Within DFT (PBEsol), Cu substituting for Si at the Σ3 (112)[1-10] symmetric tilt grain boundary in fluorite CoSi2 (one solute atom per 1.04 nm²) (remark: not checked against measurements) is found to have a min E_seg vs. substitutional solute in bulk CoSi₂ (E_seg < 0: segregation favored) of -1.13 eV. Within CCSD(T)//ωB97X-D3(BJ), the oxidative addition RhH(CO)₃(g) + Cl₂(g) → RhHCl₂(CO)₃(g) (remark: the same calculation in ωB97M-V missed its lab check on transition metals' reaction enthalpies; the path may end in a higher isomer of the product) is found to have an enthalpy change from reactants to products at 298 K of -214.6 kJ mol⁻¹. An O atom (bonded to 1 In, 1 Ga and 2 Zn; 2.52 Å from the defect) at an O vacancy (charge +2; the missing O was bonded to 2 In and 1 Zn; nearest metals Zn at 2.2 Å, In at 2.6 Å, In at 2.6 Å, Zn at 2.9 Å and In at 3.1 Å) in In-Ga-Zn oxide (amorphous, 3:1:2 metal atomic ratio) was studied in HSE06 on r²SCAN geometries (remark: such values missed their lab check; a learned potential made the glass), where its ¹⁷O quadrupole coupling C_Q (eQV_zz/h) equals 3.95 MHz. An In atom (bonded to 5 O; to 6 O without the defect; 2.46 Å from the defect) at an O vacancy with one H 3.6 Å away (charge -1; as H on metal; the missing O was bonded to 2 In, 1 Ga and 1 Zn; the metals nearest to the vacant site are Zn at 1.8 Å, In at 1.8 Å, Zn at 2.5 Å, In at 2.7 Å and In at 3.5 Å) in In-Ga-Zn oxide (amorphous, 4:1:1 metal atomic ratio) was studied in LAK on r²SCAN geometries (remark: such values missed their lab check, which had only other elements; a learned potential made the glass; it may ionize in a larger cell; metals trap two of the electrons, and in HSE06 such forms are almost never as stable as charge +1), where its indium-115 quadrupolar coupling C_Q equals 306 MHz. A native oxygen interstitial next to a germanium-for-yttrium substitution in cubic Y₂O₃ (space group Ia-3, No. 206) (charge +2, spin 1/2, on the Y site with 6 O at a mean 2.28 Å, about C1 symmetry, nucleus: O with 1 O at 1.44 Å, 1 Ge at 1.92 Å and 2 Y at 2.54 to 2.68 Å, part of the defect, 2.58 Å from the atom with the most spin) was studied in HSE06 hybrid DFT, where its ¹⁷O principal hyperfine coupling constant (smallest in magnitude) equals -2.90 MHz, its ¹⁷O A-tensor eigenvalue of intermediate magnitude equals -3.26 MHz, its ¹⁷O HFC principal value Aii (greatest in magnitude) equals -41.3 MHz and its A_iso^core(¹⁷O) equals 10.9 MHz. Within PBEsol ΔSCF on r²SCAN+rVV10 geometries, a Cl atom (in Cl3H5HfN3Ti; bonded to Ti; one of 2 alike) of the adsorbed product of the step Hf-N-H* + TiCl4 → Hf-N-TiCl3* + HCl (earlier: HfCl4 binds at N-H and loses Cl as HCl, then NH3 replaces the grafted group's Cl with NH2, releasing HCl (three times)) on β-Si₃N₄(0001) surface with 6.0 NH₂ and 6.0 NH groups per nm² (adsorbed at a surface density of 0.67 × 10¹⁴ per cm²) (remark: its lab check passed, but had no case like this; the product may have lower forms) is found to have an EB(Cl 2p3/2) (adsorbate-free surface E_vac = 0, calibrated to one experimental line) of 201.80 eV. Within DFT (PBEsol), a single Ru adatom at a B step (with a triangular microfacet) of Au(111) (remark: the adatom is metastable, as it's lower once it enters or rearranges the surface) is found to have a step attachment energy at the ascending step edge, relative to the terrace (negative if bound to the step) of -1.105 eV. Sr on Hf's site in 1T-HfS2 (space group P-3m1) was studied in r²SCAN+rVV10 with HSE06 band edges (remark: a further charge may be stable), where its lowest stable charge state equals -2 e. A C atom (bonded to 3 H and N; C-N 1.46 Å; one of 4 alike) of intact adsorbed Sn(NMe2)4 on pristine W(110) (adsorbed at a surface density of 0.88 × 10¹⁴ per cm²) was studied in r²SCAN ΔSCF on r²SCAN+rVV10 geometries (remark: its lab check passed, but had no case like this; at best metastable, as a reacted form is lower), where its BE(C 1s) relative to the Fermi edge with single-line experimental calibration equals 285.21 eV. Within r2SCAN meta-GGA, a Ga atom (bonded to 5 O; to 4 O without the defect; 3.55 Å from the defect) at an O vacancy holding one H (charge -1; as H on metal; the missing O was bonded to 3 In and 1 Zn; nearest metals Zn at 2.1 Å, In at 2.3 Å, In at 2.5 Å, In at 2.5 Å and In at 2.8 Å) in amorphous InGaZnO4 of low density (5.53 g/cm³) (remark: not checked against measurements; a learned potential made the glass; it may ionize in a larger cell; metals trap two of the electrons, and in HSE06 such forms are almost never as stable as charge +1; without the cell's charged background, about 0.2 eV higher per unit of positive charge; with the core hole its sign may differ) is found to have an initial-state contribution to the Ga 1s binding energy shift from the average over Ga atoms in the defect-free film of -0.13 eV and a Ga 1s binding energy shift in the initial-state approximation, relative to the same atom without the defect of -0.38 eV. Within ωB97M-V/SMD//B3LYP-D4, the Si-N bond-breaking reaction in wet etching of silicon nitride (modeled as a Si(OH)₃-NHSi(OH)₃ cluster) by aqueous OH⁻ with N(CH₃)₄⁺ (explicit solvation by 3 extra waters, 1 molar etchant in preassociated form, associative channel) (remark: this method missed its lab check) is found to have an electronic energy of the product complex relative to the isolated reactants of -146.3 kJ mol⁻¹. the reaction [CH3][N]1[SiH2]2[N]([CH3])[C]12[CH3]* → cyclo[C(CH3)N(CH3)SiH2N(CH3)]* on Ni/Si-terminated NiSi(010) (axes b < a < c) was studied in harmonic transition-state theory on optB88-vdW//rev-vdW-DF2 (remark: the same calculation in rev-vdW-DF2 missed its lab check on barriers; a bond is so stretched that an adsorbate may be little more than its pieces; further bonds break past the saddle), where its decadic logarithm of the forward rate coefficient in s⁻¹ at 200 °C equals 9.0, its decadic logarithm of the forward rate coefficient in s⁻¹ at 300 °C equals 9.8 and its decadic logarithm of the forward rate coefficient in s⁻¹ at 400 °C equals 10.3. An antimony-for-aluminum substitution in cubic Ga₇AlAs₈ (space group F-43m, No. 216) (atomically ordered alloy, growth limit most favourable to defect formation, antimony and aluminum chemical potentials of 0 and -1.25 eV, respectively, measured from the elements) was studied in r²SCAN with HSE06 band edges (remark: not checked against measurements), where its E_f(q = +2, EF = E_VBM) equals 0.15 eV, its E_f(q = +1, EF = E_VBM) equals 0.89 eV, its E_f(q = 0, EF = E_VBM) equals 2.11 eV and its E_form (EF at midgap) equals 1.63 eV. Within binary-encounter-Bethe (BEB) theory on Hartree-Fock orbitals with an ωB97M-V threshold, gaseous GeEt2Cl2 (name: dichlorodiethylgermane) (remark: this method missed its lab check) is found to have a maximum total electron-impact ionization cross section of 19.9 Å². An O atom (bonded to 1 In and 2 Ga; 3.17 Å from the defect) at an O vacancy (charge 0; the missing O was bonded to 1 In and 2 Ga; nearest metals Ga at 1.6 Å, Ga at 1.6 Å, In at 2.9 Å, Ga at 3.1 Å and Zn at 3.1 Å) in amorphous In-Ga-Zn oxide (In:Ga:Zn = 1:2:1) was studied in r2SCAN meta-GGA (remark: such values missed their lab check; a learned potential made the glass), where its ¹⁷O quadrupole coupling C_Q (eQV_zz/h) equals 5.83 MHz and its asymmetry ηQ of the quadrupole coupling tensor equals 0.51. Within r2SCAN meta-GGA, La on the Hf sublattice at the (100) twin boundary of monoclinic HfO₂ (most stable site, charge -1, one solute atom per 1.10 nm²) (remark: no finite-size charge correction) is found to have a shortest La-O distance from the solute of 2.24 Å, a Bader charge on the La solute atom of 2.14 e and a Voronoi polyhedral volume of the La solute atom of 12.5 Å^3. Within HSE06 on r²SCAN+rVV10 geometries, tetragonal Hf₀.₅Zr₀.₅O₂ (P42/nmc) (on a (101) polar-phase template at +3% epitaxial strain, in its own energetically favored orientation, one Hf₁₆Zr₁₆O₆₄ quasirandom configuration) (remark: not checked against measurements; the tetragonal cell is distorted, and is tetragonal only on average) is found to have a calculated bandgap energy of 5.88 eV. Within r²SCAN on HSE06 geometries, an interstitial ruthenium atom in GaN (charge +1, spin 1/2, about Cs symmetry, nucleus: Ru with 6 N at 2.21 to 2.50 Å and 6 Ga at 2.28 to 2.69 Å, part of the defect and with the most spin) (remark: not checked against measurements; this charge is never the stable one) is found to have a CQ(¹⁰¹Ru) of -93.4 MHz. An In atom (bonded to 6 O; 2.89 Å from the defect) at interstitial H (charge +1; as a hydroxyl; nearest metals In at 2.6 Å, In at 2.8 Å, In at 2.9 Å, In at 2.9 Å and In at 3.1 Å) in amorphous InZnO_x (In/Zn = 5/1) was studied in r2SCAN meta-GGA (remark: not checked against measurements; a learned potential made the glass; without the cell's charged background, about 0.2 eV higher per unit of positive charge; with the core hole its sign may differ), where its initial-state contribution to the In 1s binding energy shift from the average over In atoms in the defect-free film equals 0.08 eV and its In 1s binding energy shift in the initial-state approximation, relative to the same atom without the defect equals 0.36 eV. Within DFT (PBEsol), the band of the symmetric C-H stretch of CH3 bonded to Si (one mode per cell) at the reacting site after the step SiH3CH3(g) → SiH2CH3* + H* (at the two atoms of one dimer (bare Si and bare Si)) on clean Si0.5Ge0.5(001)-2×1 (2.5 nm² cell) (remark: not checked against measurements; the product may have lower forms; rough, from few k-points) is found to have an integrated IR absorption intensity per cell, summed over both in-plane polarisations of 3.8 km/mol. An O atom (bonded to 3 Ga; 3.28 Å from the defect) at interstitial H (charge +1; as a hydroxyl; nearest metals Ga at 2.3 Å, Zn at 2.3 Å, Ga at 2.7 Å, Ga at 3.0 Å and Ga at 3.6 Å) in amorphous GaZnO_x (Ga/Zn = 5/1) was studied in HSE06 on r²SCAN geometries (remark: such values missed their lab check; a learned potential made the glass), where its ¹⁷O quadrupole coupling C_Q (eQV_zz/h) equals 5.68 MHz. Within CCSD(T)//ωB97X-D3(BJ), the gas-phase formation of RuH₄(O) and SiH₃F from RuH₃(O)F and SiH₄ via ligand exchange (remark: not checked against measurements; a species has a lower, rearranged form) is found to have an enthalpy change from reactants to products at 298 K of -148.2 kJ mol⁻¹. Within LAK on r²SCAN geometries, an O atom (bonded to 3 Ga; 3.92 Å from the defect) at interstitial H (charge -1; as a hydroxyl; nearest metals Ga at 2.3 Å, Ga at 2.5 Å, Ga at 2.7 Å, Ga at 2.8 Å and Ga at 3.0 Å) in a-Ga₂O₃ (remark: such values missed their lab check; a learned potential made the glass; metals trap two of the electrons; includes a lasting rearrangement of the glass) is found to have a ¹⁷O quadrupole coupling C_Q (eQV_zz/h) of 3.86 MHz. Within CCSD(T)//ωB97X-D3(BJ), the gas-phase dissociation La(NHMe)3 → La(NHMe)2 + NHMe (remark: not checked against measurements) is found to have a BDE(0 K) of 3.65 eV.